tetragonal copper indium diselenide (P-4m2); r²SCAN+rVV10; reflectivity for light of wavelength 450 nm: 26 %; reflectivity for light of wavelength 550 nm: 27 %; reflectivity for light of wavelength 633 nm: 29 %; reflectivity for light of wavelength 650 nm: 30 %
monoclinic LaRuAl11 (C2/m); DFT-r2SCAN; reflectivity for light of wavelength 450 nm: 66 %; reflectivity for light of wavelength 550 nm: 69 %; reflectivity for light of wavelength 633 nm: 71 %; reflectivity for light of wavelength 650 nm: 71 %
tetragonal LaRuAl4Ge2 (P4/mmm); DFT-r2SCAN; reflectivity for light of wavelength 450 nm: 52 %; reflectivity for light of wavelength 550 nm: 53 %; reflectivity for light of wavelength 633 nm: 55 %; reflectivity for light of wavelength 650 nm: 56 %
In4GeSb2Po (I-42m); r²SCAN+rVV10; reflectivity for light of wavelength 450 nm: 38 %; reflectivity for light of wavelength 550 nm: 40 %; reflectivity for light of wavelength 633 nm: 42 %; reflectivity for light of wavelength 650 nm: 43 %
La2Pd6Al (R-3m); DFT-r2SCAN; reflectivity for light of wavelength 450 nm: 52 %; reflectivity for light of wavelength 550 nm: 52 %; reflectivity for light of wavelength 633 nm: 46 %; reflectivity for light of wavelength 650 nm: 46 %
hexagonal Y2ZrZn6 (P6/mmm); DFT-r2SCAN; reflectivity for light of wavelength 450 nm: 38 %; reflectivity for light of wavelength 550 nm: 48 %; reflectivity for light of wavelength 633 nm: 56 %; reflectivity for light of wavelength 650 nm: 57 %
Mg6PtCu5 (Cmmm); DFT-r2SCAN; reflectivity for light of wavelength 450 nm: 75 %; reflectivity for light of wavelength 550 nm: 78 %; reflectivity for light of wavelength 633 nm: 78 %; reflectivity for light of wavelength 650 nm: 77 %
tetragonal Ti2WGe2 (P4/mbm); DFT-r2SCAN; reflectivity for light of wavelength 450 nm: 47 %; reflectivity for light of wavelength 550 nm: 48 %; reflectivity for light of wavelength 633 nm: 50 %; reflectivity for light of wavelength 650 nm: 50 %
tetragonal MgPt6Sb (P4/mmm); DFT-r2SCAN; reflectivity for light of wavelength 450 nm: 60 %; reflectivity for light of wavelength 550 nm: 60 %; reflectivity for light of wavelength 633 nm: 60 %; reflectivity for light of wavelength 650 nm: 60 %
orthorhombic Ce2Ni2Sn (Immm); DFT-r2SCAN; reflectivity for light of wavelength 450 nm: 53 %; reflectivity for light of wavelength 550 nm: 53 %; reflectivity for light of wavelength 633 nm: 55 %; reflectivity for light of wavelength 650 nm: 55 %
trigonal Mg6Pd2Ag (P-3m1); DFT-r2SCAN; reflectivity for light of wavelength 450 nm: 68 %; reflectivity for light of wavelength 550 nm: 65 %; reflectivity for light of wavelength 633 nm: 57 %; reflectivity for light of wavelength 650 nm: 58 %
Zr4CP2N (P-3m1); DFT-r2SCAN; reflectivity for light of wavelength 450 nm: 46 %; reflectivity for light of wavelength 550 nm: 45 %; reflectivity for light of wavelength 633 nm: 49 %; reflectivity for light of wavelength 650 nm: 51 %
Pt3Si (P21/m); DFT-r2SCAN; reflectivity for light of wavelength 450 nm: 49 %; reflectivity for light of wavelength 550 nm: 54 %; reflectivity for light of wavelength 633 nm: 58 %; reflectivity for light of wavelength 650 nm: 59 %
YSc5Zn6 (Immm); DFT-r2SCAN; reflectivity for light of wavelength 450 nm: 46 %; reflectivity for light of wavelength 550 nm: 48 %; reflectivity for light of wavelength 633 nm: 51 %; reflectivity for light of wavelength 650 nm: 51 %
monoclinic Ca2Pt2In3Ga (Cm); DFT-r2SCAN; reflectivity for light of wavelength 450 nm: 52 %; reflectivity for light of wavelength 550 nm: 50 %; reflectivity for light of wavelength 633 nm: 55 %; reflectivity for light of wavelength 650 nm: 56 %
tetragonal CaVRh2 (P4/mmm); DFT-r2SCAN; reflectivity for light of wavelength 450 nm: 55 %; reflectivity for light of wavelength 550 nm: 59 %; reflectivity for light of wavelength 633 nm: 58 %; reflectivity for light of wavelength 650 nm: 57 %
orthorhombic Ba2InGa (Amm2); DFT-r2SCAN; reflectivity for light of wavelength 450 nm: 43 %; reflectivity for light of wavelength 550 nm: 46 %; reflectivity for light of wavelength 633 nm: 47 %; reflectivity for light of wavelength 650 nm: 48 %
CuSn2 (Pnma); DFT-r2SCAN; reflectivity for light of wavelength 450 nm: 78 %; reflectivity for light of wavelength 550 nm: 81 %; reflectivity for light of wavelength 633 nm: 80 %; reflectivity for light of wavelength 650 nm: 81 %
Cu2Au3Ge (P4/mmm); DFT-r2SCAN; reflectivity for light of wavelength 450 nm: 61 %; reflectivity for light of wavelength 550 nm: 69 %; reflectivity for light of wavelength 633 nm: 73 %; reflectivity for light of wavelength 650 nm: 75 %
orthorhombic Sr2Au2Zn (Immm); DFT-r2SCAN; reflectivity for light of wavelength 450 nm: 55 %; reflectivity for light of wavelength 550 nm: 65 %; reflectivity for light of wavelength 633 nm: 71 %; reflectivity for light of wavelength 650 nm: 71 %
orthorhombic Y6RhAu5 (Immm); DFT-r2SCAN; reflectivity for light of wavelength 450 nm: 33 %; reflectivity for light of wavelength 550 nm: 36 %; reflectivity for light of wavelength 633 nm: 46 %; reflectivity for light of wavelength 650 nm: 52 %
cubic CrMnRhZn (F-43m); DFT-r2SCAN; reflectivity for light of wavelength 450 nm: 41 %; reflectivity for light of wavelength 550 nm: 51 %; reflectivity for light of wavelength 633 nm: 53 %; reflectivity for light of wavelength 650 nm: 54 %
tetragonal AgSb2As (P4mm); DFT-r2SCAN; reflectivity for light of wavelength 450 nm: 71 %; reflectivity for light of wavelength 550 nm: 84 %; reflectivity for light of wavelength 633 nm: 82 %; reflectivity for light of wavelength 650 nm: 82 %
monoclinic La5AsS5 (C2/m); r²SCAN+rVV10; reflectivity for light of wavelength 450 nm: 21 %; reflectivity for light of wavelength 550 nm: 18 %; reflectivity for light of wavelength 633 nm: 12 %; reflectivity for light of wavelength 650 nm: 11 %
orthorhombic TiAlSi (Cmcm); DFT-r2SCAN; reflectivity for light of wavelength 450 nm: 51 %; reflectivity for light of wavelength 550 nm: 51 %; reflectivity for light of wavelength 633 nm: 50 %; reflectivity for light of wavelength 650 nm: 50 %
hexagonal ZnGa4Sn (P6/mmm); DFT-r2SCAN; reflectivity for light of wavelength 450 nm: 89 %; reflectivity for light of wavelength 550 nm: 89 %; reflectivity for light of wavelength 633 nm: 91 %; reflectivity for light of wavelength 650 nm: 91 %
cubic MgPdAgIn (F-43m); DFT-r2SCAN; reflectivity for light of wavelength 450 nm: 44 %; reflectivity for light of wavelength 550 nm: 20 %; reflectivity for light of wavelength 633 nm: 88 %; reflectivity for light of wavelength 650 nm: 91 %
monoclinic Zr2GaSb (P21/m); DFT-r2SCAN; reflectivity for light of wavelength 450 nm: 44 %; reflectivity for light of wavelength 550 nm: 49 %; reflectivity for light of wavelength 633 nm: 52 %; reflectivity for light of wavelength 650 nm: 52 %
orthorhombic HfGa (Cmcm); DFT-r2SCAN; reflectivity for light of wavelength 450 nm: 37 %; reflectivity for light of wavelength 550 nm: 44 %; reflectivity for light of wavelength 633 nm: 46 %; reflectivity for light of wavelength 650 nm: 47 %
orthorhombic Ni5GeP2 (Immm); DFT-r2SCAN; reflectivity for light of wavelength 450 nm: 47 %; reflectivity for light of wavelength 550 nm: 53 %; reflectivity for light of wavelength 633 nm: 55 %; reflectivity for light of wavelength 650 nm: 56 %
La3Al2Sn4 (C2/m); DFT-r2SCAN; reflectivity for light of wavelength 450 nm: 50 %; reflectivity for light of wavelength 550 nm: 51 %; reflectivity for light of wavelength 633 nm: 54 %; reflectivity for light of wavelength 650 nm: 54 %
Pd2GaAl4 (R-3m); DFT-r2SCAN; reflectivity for light of wavelength 450 nm: 56 %; reflectivity for light of wavelength 550 nm: 56 %; reflectivity for light of wavelength 633 nm: 71 %; reflectivity for light of wavelength 650 nm: 73 %